CuZnSnO4 [Imma]
functional: DFT-r2SCAN
modulus of the Cu atomic spin moment with SO coupling: 0.67 μ_B

Pt6CuSn [Fm-3m]
functional: DFT-r2SCAN
R at λ = 450 nm: 61 %
R at λ = 550 nm: 65 %
R at λ = 633 nm: 65 %
R at λ = 650 nm: 64 %

CeEuP2 [R-3m]
functional: r²SCAN+rVV10
EFG tensor eigenvalue Vzz for Eu: -0.65 ×10²¹ V/m²
asymmetry parameter η of the Eu EFG tensor: 0.00
unsigned quadrupole coupling constant (QCC) of Eu: 14.2 MHz
highest Eu NQR frequency: 4.26 MHz
EFG tensor eigenvalue Vzz for P: 0.21 ×10²¹ V/m²
asymmetry parameter η of the P EFG tensor: 0.00

Ca3Gd4O9 [R3]
functional: DFT-r2SCAN
Néel temperature TN: 3.0 K
mean-field transition temperature TMF: 4.4 K
Weiss temperature: -2.7 K
width of the magnon spectrum: 0.49 meV
highest magnon speed: 0.083 km s⁻¹
lowest magnon velocity: 0.07 km s⁻¹

GeLaPRh2 [P4/nmm]
functional: DFT-HSE06
theoretical energy band gap: 0.00 eV

Np6O12Pu [R-3]
functional: DFT-HSE06
theoretical energy band gap: 0.80 eV

Ca2ClCrO4 [Pbcm]
functional: r²SCAN+U
44 component of the elastic stiffness tensor in Voigt notation: 39.2 GPa
55 component of the elastic stiffness tensor in Voigt notation: 26.3 GPa
66 component of the elastic stiffness tensor in Voigt notation: 37.5 GPa

GaRhZr2 [P21/m]
functional: DFT-r2SCAN
perceptual lightness L*: 76
CIE 1976 a* coordinate: 2
color parameter b*: 4
C*: 5